We ran transition-state theory on optB88-vdW//r2SCAN+rVV10 on tricarbonyl(trimethylenemethane)ruthenium adsorbed on a full inhibitor layer of pinacolborane (bound by HBpin + H* → BC6H12O2* + H2; 1.7 per nm²), less one molecule per cell, on amorphous Si3N4, surface groups: 4.3 NH2/nm² + 4.3 NH/nm² (1.16 nm² cell, gas at 10 Pa) (remark: not checked against measurements; one patch of a glass that a learned potential made; the slab has a lower form; with estimated vibrations) and found that its log10(equilibrium coverage) of the molecularly adsorbed species at 250 °C, as a fraction of sites and with reactions neglected is -5.1. When Mo(CO)6 adsorbed on a full inhibitor layer of CF3COOH (bound by CF3COOH → C2O2F3* + ½ H2; 5.6 per nm²) on TiN (100), bare (1.78 nm² cell, gas at 10 Pa) is calculated with transition-state theory on r2SCAN+rVV10 (remark: not checked against measurements; with estimated vibrations), the log10(equilibrium coverage) of the molecularly adsorbed species at 250 °C, as a fraction of sites and with reactions neglected is -9.9. We ran transition-state theory on r2SCAN+rVV10 on HfCl4 adsorbed on a full inhibitor layer of octylphosphonic acid (bound by OctPO3H2 + OH* → PC8H18O3* + H2O; 4.1 per nm²) on a-SiO2 with a surface OH coverage of 4.1 per nm² (1.45 nm² cell, gas at 10 Pa) (remark: not checked against measurements; one patch of a glass that a learned potential made; the slab has a lower form; with estimated vibrations) and found that its log10(equilibrium coverage) of the molecularly adsorbed species at 250 °C, as a fraction of sites and with reactions neglected is -8.8. We ran transition-state theory on r2SCAN+rVV10 on bis(ethylcyclopentadienyl)ruthenium adsorbed on a full inhibitor layer of aniline (bound by aniline + OH* → C6H6N* + H2O; 4.6 per nm²) on (-111) facet of monoclinic HfO2 bearing 2.3 terminal and 2.3 bridging hydroxyl (OH) groups per square nanometer (1.31 nm² cell, gas at 10 Pa) (remark: not checked against measurements; with estimated vibrations) and found that its log10(equilibrium coverage) of the molecularly adsorbed species at 250 °C, as a fraction of sites and with reactions neglected is -9.1. We ran transition-state theory on optB88-vdW//r2SCAN+rVV10 on trichloro(cyclopentadienyl)hafnium adsorbed on a full inhibitor layer of aniline (bound by aniline → C6H6N* + ½ H2; 2.7 per nm²) on bare W(110) (1.48 nm² cell, gas at 10 Pa) (remark: not checked against measurements; with estimated vibrations) and found that its log10(equilibrium coverage) of the molecularly adsorbed species at 250 °C, as a fraction of sites and with reactions neglected is -6.5. We ran transition-state theory on optB88-vdW//r2SCAN+rVV10 on H2O adsorbed on a full inhibitor layer of CF3COOH (bound by CF3COOH → C2O2F3* + ½ H2; 6.1 per nm²) on clean (111) facet of Cu (1.48 nm² cell, gas at 10 Pa) (remark: r2SCAN+rVV10 missed its lab check on layers' densities and losses; includes a rearrangement of the surface) and found that its log10(equilibrium coverage) of the molecularly adsorbed species at 250 °C, as a fraction of sites and with reactions neglected is -5.8. When H2 adsorbed on Si(100)-(2×1), with one H on each dimer atom, carrying the product of MoOCl4 → MoOCl3* + Cl* (opening one of the surface's Si-Si bonds) (1.18 nm² cell, gas at 10 Pa) is calculated with transition-state theory on optB88-vdW//r2SCAN+rVV10 (remark: not checked against measurements; the precursor's own reaction is doubtful), the log10(equilibrium coverage) of the molecularly adsorbed species at 250 °C, as a fraction of sites and with reactions neglected is -7.6. When bis(ethylcyclopentadienyl)ruthenium adsorbed on a full inhibitor layer of acetic acid (bound by AcOH + OH* → C2H3O2* + H2O; 3.8 per nm²) on amorphous-like RuO2 layer on Ru(0001) with 3.8 surface OH per nm² (modelling Ru's native oxide) (1.57 nm² cell, gas at 10 Pa) is calculated with transition-state theory on rev-vdW-DF2//r2SCAN+rVV10 (remark: not checked against measurements; its electronic state is in doubt; one patch of a glass that a learned potential made; with estimated vibrations), the log10(equilibrium coverage) of the molecularly adsorbed species at 250 °C, as a fraction of sites and with reactions neglected is -6.3. When bis(ethylcyclopentadienyl)ruthenium adsorbed on a full inhibitor layer of (dimethylamino)trimethylsilane (bound by SiMe3(NMe2) → SiC3H9* + C2H6N*; 1.1 per nm²), less one molecule per cell, on Mo(110)-(2×1)-O (0.5 ML, threefold hollow sites) (1.82 nm² cell, gas at 10 Pa) is calculated with transition-state theory on optB88-vdW//r2SCAN+rVV10 (remark: not checked against measurements; with estimated vibrations), the log10(equilibrium coverage) of the molecularly adsorbed species at 250 °C, as a fraction of sites and with reactions neglected is -2.8. When TiBr4 adsorbed on a full inhibitor layer of butanethiol (bound by BuSH → C4H9S* + ½ H2; 5.7 per nm²), less one molecule per cell, on clean (0001) facet of Ru (1.57 nm² cell, gas at 10 Pa) is calculated with transition-state theory on r2SCAN+rVV10 (remark: not checked against measurements; it binds more strongly between the inhibitors; the adsorbed precursor is ionized, so this holds only at about one per cell; with estimated vibrations), the log10(equilibrium coverage) of the molecularly adsorbed species at 400 °C, as a fraction of sites and with reactions neglected is -5.6. We ran transition-state theory on ωB97M-V//r2SCAN+rVV10 on HfCl4 adsorbed on a full inhibitor layer of aniline (bound by aniline → C6H6N* + H*; 2.7 per nm²), less one molecule per cell, on bare amorphous Al2O3 substrate (1.11 nm² cell, gas at 10 Pa) (remark: not checked against measurements; one patch of a glass that a learned potential made; with estimated vibrations) and found that its log10(equilibrium coverage) of the molecularly adsorbed species at 250 °C, as a fraction of sites and with reactions neglected is 0.0. When HfCl4 adsorbed on a full inhibitor layer of (dimethylamino)trimethylsilane (bound by SiMe3(NMe2) → SiC5H14N* + ½ H2; 2.0 per nm²), less one molecule per cell, on clean β-Mo2N-type tetragonal W2N(001) (1.46 nm² cell, gas at 10 Pa) is calculated with transition-state theory on r2SCAN+rVV10 (remark: not checked against measurements; its electronic state is in doubt; the slab has a lower form; with estimated vibrations), the log10(equilibrium coverage) of the molecularly adsorbed species at 250 °C, as a fraction of sites and with reactions neglected is 0.0. When tetrakis(dimethylamido)zirconium adsorbed on a full inhibitor layer of butanethiol (bound by BuSH + OH* → C4H9S* + H2O; 3.0 per nm²), less one molecule per cell, on m-ZrO2(-111) hydroxylated with 4.5 bridging OH nm⁻² (1.33 nm² cell, gas at 10 Pa) is calculated with transition-state theory on optB88-vdW//r2SCAN+rVV10 (remark: not checked against measurements; it binds more strongly between the inhibitors; with estimated vibrations), the log10(equilibrium coverage) of the molecularly adsorbed species at 250 °C, as a fraction of sites and with reactions neglected is -6.7. We ran transition-state theory on optB88-vdW//r2SCAN+rVV10 on H2 adsorbed on a full inhibitor layer of 3-hexyne (bound by hexyne → C6H9* + ½ H2; 3.4 per nm²) on clean (0001) facet of Co (1.47 nm² cell, gas at 10 Pa) (remark: r2SCAN+rVV10 missed its lab check on layers' densities and losses) and found that its log10(equilibrium coverage) of the molecularly adsorbed species at 250 °C, as a fraction of sites and with reactions neglected is -6.8. We ran transition-state theory on rev-vdW-DF2//r2SCAN+rVV10 on bis(ethylcyclopentadienyl)ruthenium adsorbed on a full inhibitor layer of butanethiol (bound by BuSH + OH* → C4H9S* + H2O; 5.8 per nm²), less one molecule per cell, on hydroxylated (0001) surface of hexagonal La2O3 with 10.0 OH groups per nm² (1.20 nm² cell, gas at 10 Pa) (remark: not checked against measurements; the slab has a lower form; the surface has many forms, and lower ones may exist; with estimated vibrations) and found that its log10(equilibrium coverage) of the molecularly adsorbed species at 250 °C, as a fraction of sites and with reactions neglected is -8.2.